Computed values

Al1 Co6 Fe5 (No. 71) by r2SCAN (remark: metallic, and in good metals electrons carry most of the heat) => B/G 1.64, compressional wave velocity 6.75 km s⁻¹, shear wave velocity 3.91 km s⁻¹, Debye velocity 4.34 km s⁻¹, T<sub>Debye</sub> 573 K, minimum phonon thermal conductivity 1.6 W/(m K)
Ti3Mn4Ga (P4/mmm) by r2SCAN => mean atomic volume 14.5 Å3/atom
RhCu2Au (P4/mmm) by r2SCAN => magnitude of m<sub>s</sub>(Rh) with SOC 0.59 μB
C<sub>8</sub>H<sub>10</sub>O<sub>8</sub>P<sub>2</sub>U (No. 14) by r²SCAN+rVV10 => average partial charge on uranium by Bader partitioning 3.15 e, average partial charge on hydrogen by Bader partitioning 0.19 e, average partial charge on carbon by Bader partitioning -0.21 e, average partial charge on phosphorus by Bader partitioning 3.66 e, average partial charge on oxygen by Bader partitioning -1.34 e
B1 La3 N2 O3 (No. 62) by r²SCAN shifted to the HSE06 gap => theoretical absorption onset relative to the band gap 1.03 eV, photon energy hν at the 10 per micron onset of direct absorption 3.85 eV, linear absorption coefficient (direct transitions, 589 nm) 0.00 per μm, maximum theoretical PV efficiency for a 0.5-micrometer-thick absorber (direct absorption only) 3.8 %
Pd1 Sb1 Sn1 (No. 14) by r2SCAN => elastic stiffness C46 0.4 GPa
La3C3Cl2 (P21/c) by r2SCAN => average partial charge on lanthanum by Bader partitioning 1.71 e, average partial charge on carbon by Bader partitioning -1.16 e, average partial charge on chlorine by Bader partitioning -0.82 e
Sr7Pd2Ag2 (Imm2) by r2SCAN => reflectivity (450 nm) 45 %, reflectivity (550 nm) 57 %, reflectivity (633 nm) 64 %, reflectivity (650 nm) 65 %